DFT results

Crystal, System, Functional, Remark, Change on doping in the vacuum-level step (polarization's positive face minus polarization's negative face) [eV]
free-standing (001) slab of polar orthorhombic (Pca21) ZrO₂ with 6 cation layers, "polar axis c, 1×2 cell, with 2 × (OH⁻ added on the positive face and H⁺ added on the negative face), doped with 1 Al for Zr and 1 F for O per 53 Å² cell, dopants in the outermost cation layer at the polarization's negative face", r2SCAN+rVV10, not checked against measurements; sensitive to the arrangement of H, -1.02